First-principles data

RhSi4P4 (P1)
functional: DFT (r2SCAN)
rhodium electric field gradient (Vzz): 2.24 ×10²¹ V/m²
quadrupole asymmetry parameter for rhodium: 0.91

Cs3BiF8 (P63mc)
functional: DFT (r2SCAN)
cesium electric field gradient (Vzz): -4.88 ×10²¹ V/m²
quadrupole asymmetry parameter for cesium: 0.10
Cs quadrupolar coupling constant CQ (absolute value): 0.405 MHz
highest nuclear quadrupole resonance frequency of cesium: 0.087 MHz
bismuth electric field gradient (Vzz): -5.21 ×10²¹ V/m²
quadrupole asymmetry parameter for bismuth: 0.00